According to r2SCAN+SOC, tetragonal triuranium silicide (remark: doubtful: it includes the strain energy of another functional's geometry) has a ΔHf of -0.3 eV atom⁻¹. As measured, it has a formation enthalpy of -22 kcal/mol (298 K). According to DFT-LDA, Au2Pd2V (I4/mmm, tetragonal) (remark: doubtful: it includes the strain energy of another functional's geometry) has a ΔHf of -0.1 eV atom⁻¹. At the DFT (PBEsol) level, B5N3As2 (Cm) shows a ΔHf of -0.3 eV atom⁻¹. At the DFT (PBEsol) level, Fe2As2SbP (C2/m) shows a ΔHf of -0.3 eV atom⁻¹. According to SOGGA, RhRuCaC2 (I-4m2, tetragonal) (remark: doubtful: it includes the strain energy of another functional's geometry) has a ΔHf of 0.1 eV atom⁻¹. At the PET-OMAD-S (machine-learned potential) level, TiRh8 (I4/mmm) shows a ΔHf of -0.3 eV atom⁻¹. At the DFT-LDA level, SnZrS4 (Pmc2_1, orthorhombic) (remark: doubtful: it includes the strain energy of another functional's geometry) shows a ΔHf of -1.0 eV atom⁻¹. At the PET-OMAD-S (machine-learned potential) level, Hf2Te (C2/m) shows a ΔHf of -0.5 eV atom⁻¹. According to DFT (PBEsol), Cd2STe (Pmn21) has a ΔHf of -0.5 eV atom⁻¹. According to PET-MAD-S 1.6 (machine-learned potential), IrSr2 (Fm-3m, cubic) has a ΔHf of -0.1 eV atom⁻¹. At the DFT (PBEsol) level, Sn2Pt3CoU4 (Amm2, orthorhombic) shows a ΔHf of -0.4 eV atom⁻¹. At the DFT (PBEsol) level, ordered In0.25Al0.75As0.75Sb0.25 (R3m, rhombohedral) shows a ΔHf of -0.3 eV atom⁻¹. According to rVV10, a sheet of ZrTeSe4 (C2/m) (1 layer) has a ΔHf of -0.5 eV atom⁻¹. According to DFT (PBEsol), In3Te (P4/mmm) has a ΔHf of -0.1 eV atom⁻¹. At the PET-OMat-S (machine-learned potential) level, CuNi3 (R-3m, rhombohedral) shows a ΔHf of 0.0 eV atom⁻¹. At the hybrid DFT (HSE06) level, Ba2MgMoO6 (Fm-3m) shows a ΔHf of -2.7 eV atom⁻¹.